Task: estimate the r2SCAN on r2SCAN+rVV10 geometries result for one H2O molecule in amorphous GeO2 (at one cell's bottleneck, centred 2.01 Å from the nearest atom of the undisturbed glass, closest contact H to O 1.93 Å) (remark: not checked against measurements; a learned potential made the glass; one of the path's saddles is unconfirmed, so the barrier may be too low; a lower path may be missing).
Answer: barrier to permeation (highest point of the easiest path through the glass, relative to the free gas) 0.02 eV and barrier to diffusion (highest point of the easiest path through the glass, relative to the lowest site) 1.18 eV

Q: What does RPBE on rescaled r2SCAN geometries give for a free-standing [001] NW (diameter 0.86 nm) of iridium monosilicide (IrSi) [Pnma] (26 atoms per repeat, as Ir13Si13) (remark: this method missed its lab check on elements' work functions)?
A: The work function is 4.67 eV.